rev-vdW-DF2 gives orthorhombic germanium monosulfide (No. 62) a magnetic moment of 0.0 μB/atom. r2SCAN+rVV10 predicts that the cesium tantalum nitride CsTaN2 (No. 122) has a magnetic moment of 0.0 μB/atom. r2SCAN+rVV10 gives Rb3Br2Cl (No. 139) a magnetic moment of 0.0 μB/atom. r2SCANh gives Si2Se (Cmcm) a magnetic moment of 0.0 μB/atom. r2SCAN gives Ce3Os2Ge7 (Cmmm) a magnetic moment of 0.0 μB/atom. r2SCAN+rVV10 gives the calcium bismuth oxide Ca3Bi2O (No. 55) a magnetic moment of 0.0 μB/atom. r2SCANh gives Bi8Ir7SiO32 (P1) (remark: the magnetic order is undecided) a magnetic moment of 0.1 μB/atom. r2SCAN+U predicts that strontium orthogermanate (No. 139) has a magnetic moment of 0.0 μB/atom. r2SCAN+rVV10 gives the platinum bismuth sulfide Pt3Bi4S2 (No. 157) a magnetic moment of 0.0 μB/atom. r2SCAN predicts that Tl2GeSe3 (P-1) has a magnetic moment of 0.0 μB/atom. PBEsol predicts that the cerium cobalt germanide CeCoGe (No. 129) has a magnetic moment of 0.4 μB/atom. r2SCAN0 predicts that the yttrium aluminum molybdenum oxide Y11Al20MoO48 (No. 22) (remark: the magnetic order is undecided) has a magnetic moment of 0.0 μB/atom.